{"compound": "In4Rh2Zr5", "space_group": "Pbam, orthorhombic", "system": "r2SCAN structure, axes c < a < b", "method": "LAK", "ρ₀λ product along a (constant mean free path approximation) [×10⁻¹⁶ Ω m²]": 84.1, "ρ₀λ product along b (constant mean free path approximation) [×10⁻¹⁶ Ω m²]": 179, "product of bulk resistivity and electron mean free path for current along c, with constant mean free path [×10⁻¹⁶ Ω m²]": 15.0, "ρ×λ figure of merit (constant mean free path, from the isotropic average of the conductivity tensor) [×10⁻¹⁶ Ω m²]": 35.7}
{"compound": "Yb-doped polar orthorhombic Hf0.5Zr0.5O2 (Pca2₁) with Yb on 18.8% of cation sites and charge-compensating vacancies on 4.69% of O sites", "system": "stress-free, one quasi-random Hf13Zr13Yb6O61 cell", "method": "HSE06", "remark": "not checked against measurements; the polar phase is strongly distorted; 4f levels left out", "theoretical electronic band gap (counting any defect levels) [eV]": 4.96}
{"compound": "pristine Cu(111)", "system": "surface Cu atom (bonded to 9 Cu, and to 2 C of the adsorbate; level with the adsorbate-free surface's top heavy atom) beside intact adsorbed hexafluorobutadiene, coverage 1.14 per nm²", "method": "r2SCAN+rVV10", "lower end of the Cu–Cu bond-length range [angstrom]": 2.47, "Cu-Cu bond length (max) [angstrom]": 2.57, "closest Cu–C contact distance to the adsorbate [angstrom]": 2.42, "length of the longest copper–carbon bond to the adsorbed species [angstrom]": 2.44}
{"compound": "scission of chemisorbed C2H2 into adsorbed CHC and adsorbed H on CsCl-type RuSi(110) with Ru/Si termination", "method": "r2SCAN+rVV10//rev-vdW-DF2", "remark": "the same calculation in rev-vdW-DF2 missed its lab check", "forward activation barrier from the adsorbed reactant [eV]": 1.31, "apparent activation barrier, referenced to the gas-phase reactant [eV]": -0.78}
{"compound": "SiOCH model surface of methylated a-SiO2 (2.8 Si-CH3/nm², 1.4 OH/nm²)", "system": "SnCl4 adsorbed, 1.45 nm² cell", "method": "r2SCAN+rVV10", "remark": "not checked against measurements; one patch of a glass that a learned potential made; the slab may have a lower form", "non-dissociative adsorption energy (negative if bound) [eV]": -0.58}
{"compound": "ZnLiGe", "space_group": "P-6m2, hexagonal", "system": "r2SCAN structure", "method": "r2SCAN + SOC", "⟨vF⟩ [×10⁵ m/s]": 8.34}
{"compound": "the gas-phase dissociative ionization e⁻ + SiH2ClBr → SiHClBr⁺ + H + 2 e⁻", "method": "ωB97M-V//ωB97X-D3(BJ)", "remark": "not checked against measurements", "0 K thermochemical limit for the reaction [eV]": 11.47}
{"compound": "reaction IrH(PF3)4(g) + 1/16 chd(g) → Ir(s) + 4 PF3(g) + 3/8 CH4(g)", "system": "chd: 1,3-cyclohexadiene", "method": "rev-vdW-DF2", "remark": "this method missed its lab check, putting depositions too far uphill", "reaction energy (electronic) [eV]": 1.59, "reaction Gibbs energy at 200 °C with all gaseous species at partial pressures of 1 bar [eV]": -1.13, "reaction Gibbs energy at 300 °C with all gaseous species at partial pressures of 1 bar [eV]": -1.65, "reaction Gibbs energy at 400 °C with all gaseous species at partial pressures of 1 bar [eV]": -2.17}
{"compound": "a-SiOₓ (x = 1.75, Si40O70 model)", "system": "reaction Si-O + H2O → Si-OH + H-O of one molecule with one Si-O bond, at one 1.63 Å bond picked as typical, with the attacked Si bonded to 4 O, and the leaving O to 2 Si at an angle of 139° to the bond", "method": "rev-vdW-DF2 on r2SCAN+rVV10 geometries", "remark": "the same calculation in r2SCAN+rVV10 missed its lab check on reaction energies; the glass is a bond-switching model; other bonds change too", "reaction energy relative to the gas-phase molecule and the pristine glass (negative = exothermic) [eV]": 0.75}
{"compound": "4H-SiC", "system": "aluminum dopant on a carbon site, 4H polytype, hexagonal (h) C site, charge +1, 2 unpaired electrons, no free-carrier scattering, 1e20 defects/cm³, averaged over directions", "method": "PBEsol (partly with r2SCAN force constants) + T-matrix and Boltzmann transport", "remark": "the same calculation in r2SCAN missed its lab check on dopants that give free carriers; leaves out scattering by the defect's spin or reorientation; from a small supercell, whose images affect the defect strongly; sensitive to a small gap between the defect's levels", "LTC at room temperature with the defect modelled solely by its mass difference ΔM [W/(m K)]": 370}
{"compound": "amorphous phase of HfSiO4", "system": "reaction Si-O + H2 → Si-H + H-O of one molecule with one Si-O bond, at one 1.61 Å bond picked as typical, with the attacked Si bonded to 4 O, and the leaving O to 2 Si at an angle of 136° to the bond", "method": "r2SCAN on r2SCAN+rVV10 geometries", "remark": "the same calculation in r2SCAN+rVV10 missed its lab check on reaction energies; a learned potential made the glass; other bonds change too; the search is unsure in glasses with a metal; the attacked bond doesn't fully break", "reaction energy relative to the gas-phase molecule and the pristine glass (negative = exothermic) [eV]": 1.93}
{"compound": "Pd(100) with one Pd atom 3.9 Å below the surface replaced by Br", "method": "rev-vdW-DF2", "height of Br relative to the top atomic plane of the clean surface [angstrom]": -3.74, "Br off-centering distance [angstrom]": 0.15, "distance between Br and the closest Pd atom [angstrom]": 2.74, "partial charge on Br from Bader analysis [e]": -0.07, "max. host atom displacement [angstrom]": 0.10}
{"compound": "beta-Si3N4", "system": "niobium dopant on a silicon site, net spin 0 μB at charge +1 and 1 μB at charge 0", "method": "r²SCAN", "mass-weighted atomic displacement between the relaxed +1 and 0 charge states [amu^½ Å]": 1.28, "ΔR_max between charge states +1 and 0 [angstrom]": 0.10}
{"compound": "CH3O(ads) → CH3(ads) + O(ads) on Si-terminated CoSi2(111)", "method": "optB88-vdW//rev-vdW-DF2", "remark": "the same calculation in rev-vdW-DF2 missed its lab check", "forward activation barrier from the adsorbed reactant [eV]": 1.84}
{"compound": "gas-phase dissociative ionization e⁻ + SiF2(OEt) → SiF(OEt) + F⁺ + 2 e⁻", "method": "PBE0-D3(BJ)//ωB97X-D3(BJ)", "remark": "not checked against measurements", "0 K thermochemical limit for the reaction [eV]": 21.94}
{"compound": "neutral V atom interacting with a neutral Ag atom in vacuum", "system": "lowest electronic state found, head-on collision, by centre-of-mass energy", "method": "scalar-relativistic LDA", "remark": "not checked against measurements", "closest-approach distance at 1 eV [angstrom]": 1.836, "closest-approach distance at 3 eV [angstrom]": 1.728, "closest-approach distance at 10 eV [angstrom]": 1.532, "closest-approach distance at 30 eV [angstrom]": 1.308, "closest-approach distance at 100 eV [angstrom]": 1.043, "closest-approach distance at 300 eV [angstrom]": 0.814}
{"compound": "amorphous SrTiO3", "system": "reaction Sr-O + H2O → Sr-OH + H-O of one molecule with one Sr-O bond, at one 2.63 Å bond picked for a low transition state, with the attacked Sr bonded to 7 O, and the leaving O to 1 Ti and 3 Sr at angles of 90°, 118° and 145° to the bond", "method": "r2SCAN+rVV10", "remark": "this method missed its lab check on reaction energies; a learned potential made the glass; other bonds change too; the search is unsure in glasses with a metal; the attacked bond doesn't fully break", "reaction energy relative to the gas-phase molecule and the pristine glass (negative = exothermic) [eV]": -1.16}
{"compound": "gas-phase reaction Zr(iBu)Cl3 → ZrHCl3 + Me2C=CH2", "method": "transition-state theory on PBE0-D3(BJ)", "remark": "not checked against measurements; the saddle lies below the separated products", "log10 of the HPL rate constant k∞ in s⁻¹ at 200 °C": 1.8, "log10 of the HPL rate constant k∞ in s⁻¹ at 300 °C": 3.8, "log10 of the HPL rate constant k∞ in s⁻¹ at 400 °C": 5.2}
{"compound": "bare β-Ga2O3(010)", "system": "Cl atom (in Cl3Hf; bonded to Hf, and to Ga of the surface; one of 2 alike) of the adsorbed product of the step HfCl4 → HfCl3* + Cl*, coverage 0.73 per nm²", "method": "PBEsol ΔSCF on r2SCAN+rVV10 geometries", "remark": "not checked against measurements; the surface is metastable, as it has a lower form; the product may have lower forms", "Cl 2p3/2 core-electron binding energy shift (ΔCEBE) relative to Cl bound to Hf in an isolated HfCl4 molecule [eV]": -0.86}
{"compound": "B at the grain boundary of a Σ7 (321)[-111] symmetric tilt bicrystal of bcc W", "system": "interstitial, 5.32 solute atoms per nm²", "method": "LAK + Landauer transport", "remark": "the same calculation in r2SCAN missed its lab check on pure metals' clean boundaries; the solute changed the boundary's structure; may not be converged", "solute contribution to the specific grain boundary resistance [fΩ m²]": 0.48, "area-specific resistance [fΩ m²]": 1.85, "average probability of electron reflection [%]": 57.3, "Landauer–Büttiker conductance per unit area [×10¹⁵ S/m²]": 0.3093}
{"compound": "amorphous InGaZnO4 with 6.9 OH per nm²", "system": "C atom (bonded to 3 H and C; one of 2 alike) of intact adsorbed iPrOH, coverage 0.86 per nm²", "method": "HSE06 ΔSCF on r2SCAN+rVV10 geometries", "remark": "its lab check passed, but had no case like this; one small patch, and a learned potential made the glass; the surface is metastable, as it has a lower form", "C 1s core-electron binding energy (CEBE) from the adsorbate-free substrate's vacuum level on a scale anchored to one measured line [eV]": 290.22}
{"compound": "the gas-phase dissociation PhNMe2 → C7H8N (SMILES C[N]c1ccccc1) + CH3", "system": "parent molecule: N,N-dimethylaniline", "method": "ωB97M-V//ωB97X-D3(BJ)", "remark": "not checked against measurements", "dissociation energy at 0 K [eV]": 2.99}
{"compound": "Si", "space_group": "Fd-3m, cubic", "system": "gallium replacing silicon at the intrinsic stacking fault on the (111) plane, charge 0, with its carrier, as in a heavily doped crystal, relative to its site in the bulk", "method": "HSE06 on r2SCAN geometries (VASP)", "remark": "not checked against measurements; the cell has little or no gap; may be wrong, to judge by measurements", "site energy at 0.4 Å from the fault center (hexagonal stacking) [eV]": -0.132, "site energy at 2.8 Å from the fault center (hexagonal stacking) [eV]": -0.102}
{"compound": "a single Rh adatom at an A step (with a square microfacet), with Mg in every second site of its edge, of Rh(111)", "method": "transition-state theory on PBEsol", "remark": "the same calculation in r2SCAN+rVV10 missed its lab check on barriers; the adatom is metastable, as it's lower once it enters or rearranges the surface; the added element's arrangement is assumed", "hopping rate per path for step descent at 25 °C [s⁻¹]": 5.1e-11, "hopping rate per path for step descent at 100 °C [s⁻¹]": 1.9e-06, "hopping rate per path for step descent at 250 °C [s⁻¹]": 0.30, "hopping rate per path for step descent at 400 °C [s⁻¹]": 230}